{"formula": "Cu₂O(111) (clean surface)", "case": "surface O atom (bonded to 3 Cu, and to Ga of the adsorbate; 0.4 Å below the adsorbate-free surface's top heavy atom) beside reacted GaEt3 (split into C4H10Ga (on O) and C2H5CuO (with CuO from the slab, with no bond to the surface)), coverage 0.81 × 10¹⁴ cm⁻²", "xc": "r²SCAN+rVV10", "remark": "another termination may be more stable; the surface is metastable, as it has a lower form; includes a rearrangement of the slab; other products may be lower", "smallest bond length d(O–Cu) [Å]": 1.83, "maximum O–Cu bond length [Å]": 1.88, "oxygen–gallium bond distance to the adsorbate [Å]": 1.98}